Computed values

Task: estimate the HSE06 band edges on the r²SCAN+rVV10 line-up result for a metal-ferroelectric-metal stack of (111)-oriented Pca2_1 Hf0.5Zr0.5O2 and Ag(111) electrodes at zero bias (6-cation-plane slab with ordered cations, fcc Ag epitaxially strained to the slab, atomically abrupt contacts, no domain walls, zero of polarization at cubic fluorite) (remark: this method missed its lab check; the electrode is strained by up to 6.6%; an electrode reconstructed).
Answer: electron barrier (interface that the polarization points away from) 2.07 eV, electron barrier (interface that the polarization points toward) 1.39 eV, hole barrier (interface that the polarization points away from) 3.67 eV and hole barrier (interface that the polarization points toward) 4.35 eV

Task: estimate the TASK on r²SCAN geometries result for SiGe (F-43m) with Ga on 3.7% of the Si sites (8.7×10²⁰ cm⁻³) (ordered alloy, periodic array of neutral dopants, at the undoped r2SCAN lattice, no spin-orbit coupling) (remark: not checked against measurements).
Answer: dopant scattering potential for holes (rms matrix element times cell volume, between states 0.65 Å⁻¹ apart and 0.43 eV from the band edge) 46 eV Å³

Q: What does r²SCAN ΔSCF give for a Zr–H defect pair (Zr(Si)–H(i)) in quartz (SiO2) (space group P3221, no. 154) (charge -1, atom: Si with 4 O at 1.63 to 1.67 Å and 1 H at 1.74 Å, 1.7 Å from the defect) (remark: such values missed their lab check; the frozen core may make Si's shifts 10 to 20% too large)?
A: The core-level Si 2p binding-energy shift (relative to the perfect crystal) is -1.88 eV, the initial-state part of the Si 2p shift (relative to the perfect crystal) is -1.53 eV and the final-state (screening) part of the Si 2p shift (relative to the perfect crystal) is -0.35 eV.

Q: What does PBEsol (partly with r²SCAN force constants) + T-matrix and Boltzmann transport give for Ni replacing Zn (NiZn) in ZnO (defect density 1e20 cm-3, +1 charge state, 3 unpaired spins, electron-phonon scattering not included) (remark: the same calculation in r2SCAN missed its lab check on dopants that give free carriers; the defect's scattering is probably a little low; leaves out scattering by the defect's spin or reorientation; the longest shear waves are probably too slow)?
A: The mean phonon-defect scattering rate (0.5 THz) is 0.0061 ns⁻¹ and the mean phonon-defect scattering rate (1 THz) is 0.081 ns⁻¹.